First-principles data

Q: What does r2SCAN (VASP) give for P on Sb's site at the intrinsic stacking fault on (111) in aluminum antimonide (AlSb) in F-43m (net charge 0 e)?
A: The phosphorus Bader net charge at the nearest site to the fault plane is -2.1 e, the minimum P–Al separation for the site nearest the fault plane is 2.450 Å, the off-center displacement of P at the site closest to the fault plane is 0.01 Å, the Bader charge of P far from the fault is -2.1 e, the distance from P to its nearest Al neighbor in the bulk-like region far from the fault is 2.447 Å and the distance of the P atom from its ideal site in the bulk-like region far from the fault is 0.00 Å.

Task: estimate the r2SCAN on r2SCAN+rVV10 geometries result for an I atom (bonded to Ti, and to 3 Ru of the surface; one of 2 alike) of intact adsorbed TiI4 on Ru(0001)-(2×2) with 0.25 ML of O in hcp sites (surface coverage 0.99 nm⁻²) (remark: partly dissociated, with a bond stretched by over 18%; at best metastable, as a reacted form is lower; a bond of the surface opens).
Answer: Bader atomic charge q(I) in the electronic ground state -0.25 e, final-state Bader charge of I, including the core-hole charge 0.04 e, adsorbate Bader electron gain in the core-hole state (overstates charge transfer) 0.82 and spread of initial-state I 3d5/2 binding-energy shifts over like sites (maximum minus minimum) 0.12 eV

Task: estimate the PBEsol ΔSCF on r2SCAN+rVV10 geometries result for a surface Ti atom (bonded to 5 N, and to N of the adsorbate; 0.1 Å below the adsorbate-free surface's top heavy atom) beside intact adsorbed BuNH2 on bare TiN (100) substrate (surface coverage 0.86 nm⁻²) (remark: its lab check passed, but had no case like this).
Answer: binding energy offset of the titanium 2p3/2 photoemission peak from the substrate's own peak 0.12 eV

Task: estimate the rev-vdW-DF2 result for CH3C(CH)NC* dissociation to CH3C(C)NC* + H* at the (111) surface of nickel (remark: not checked against measurements).
Answer: energy of reaction with all species adsorbed separately -0.27 eV